Computed values

Formula, Symmetry, Case, Method, Remark, Result
zinc-blende MgTe, -, "Pr atom occupying a Mg lattice site, growth conditions giving the lowest defect formation energy", r2SCAN+rVV10 with HSE06 band edges, further charges may be stable, "E_f(q = +1, E_F = E_VBM) -0.65 eV; E_f(q = 0, E_F = E_VBM) 1.84 eV; E_f(q = -1, E_F = E_VBM) 5.44 eV; E_f(q = -2, E_F = E_VBM) 9.27 eV"
ZnCd₂Se₃, Imm2, "interstitial Cd, growth conditions giving the lowest defect formation energy", r2SCAN+rVV10 with HSE06 band edges, further charges may be stable, "E_f(q = +2, E_F = E_VBM) -0.70 eV; E_f(q = +1, E_F = E_VBM) 0.94 eV; E_f(q = 0, E_F = E_VBM) 2.63 eV"
In₂AuAgO₄, P6̄m2, "O vacancy, chemical potentials fixed by equilibrium with the decomposition products, lattice site 2h (1/3, 2/3, 0.34)", r2SCAN with HSE06 band edges, further charges may be stable, "E_f(q = +1, E_F = E_VBM) 2.86 eV; E_f(q = 0, E_F = E_VBM) 2.34 eV"
Ru₂Ge₃, P4̄c2, "Ru vacancy, 2a site (0, 0, 0.25), most favorable growth conditions for the defect", r2SCAN with HSE06 band edges, further charges may be stable, "E_f(q = +2, E_F = E_VBM) 1.31 eV; E_f(q = 0, E_F = E_VBM) 2.27 eV; E_f(q = -2, E_F = E_VBM) 2.93 eV"
Gd2S3-type Y2O3, Pnma, "C on O's site, site 4c at 0.13 0.25 0.78, in the growth that favours it most", r2SCAN with HSE06 band edges, further charges may be stable, "E_f(q = +4, E_F = E_VBM) -6.64 eV; E_f(q = +3, E_F = E_VBM) -4.30 eV; E_f(q = +2, E_F = E_VBM) -2.05 eV; E_f(q = +1, E_F = E_VBM) 0.18 eV; E_f(q = 0, E_F = E_VBM) 3.00 eV; E_f(q = -1, E_F = E_VBM) 6.15 eV"
T2-MgAl2C2, P-3m1, "Li on Mg's site, in the growth that favours it most", r2SCAN with HSE06 band edges, -, "E_f(q = 0, E_F = E_VBM) 1.51 eV; E_f(q = -1, E_F = E_VBM) 1.54 eV"
skutterudite Fe₄CeP₁₂, -, "As atom occupying a P lattice site, growth conditions giving the lowest defect formation energy", r2SCAN with HSE06 band edges, -, "E_f(q = 0, E_F = E_VBM) 0.20 eV"
delta-GaSe, -, "S atom occupying a Se lattice site, 2a site (0, 0, 0.21), most favorable growth conditions for the defect", r2SCAN+rVV10 with HSE06 band edges, -, "E_f(q = 0, E_F = E_VBM) 0.07 eV"
TaKS₅, P2₁/c, "F atom occupying a S lattice site, 4e site at (0.45, 0.08, 0.05), most favorable growth conditions for the defect", r2SCAN with HSE06 band edges, -, "E_f(q = +1, E_F = E_VBM) 0.09 eV; E_f(q = 0, E_F = E_VBM) 1.35 eV; E_f(q = -1, E_F = E_VBM) 2.73 eV"
AlAs, -, "N atom occupying an As lattice site, growth conditions giving the lowest defect formation energy", r2SCAN with HSE06 band edges, -, "E_f(q = 0, E_F = E_VBM) 2.15 eV; E_f(q = -1, E_F = E_VBM) 4.43 eV; E_f(q = -2, E_F = E_VBM) 7.25 eV"
B₂O₃-II, -, "B vacancy, growth conditions giving the lowest defect formation energy", r2SCAN with HSE06 band edges, -, "E_f(q = +3, E_F = E_VBM) 3.96 eV; E_f(q = +2, E_F = E_VBM) 3.56 eV; E_f(q = +1, E_F = E_VBM) 4.45 eV; E_f(q = 0, E_F = E_VBM) 6.00 eV; E_f(q = -1, E_F = E_VBM) 8.10 eV; E_f(q = -2, E_F = E_VBM) 10.70 eV"
magnesite (MgCO3), R-3c, "S on O's site, in the growth that favours it most", r2SCAN with HSE06 band edges, further charges may be stable, "E_f(q = +2, E_F = E_VBM) -0.52 eV; E_f(q = +1, E_F = E_VBM) 0.47 eV; E_f(q = 0, E_F = E_VBM) 2.21 eV"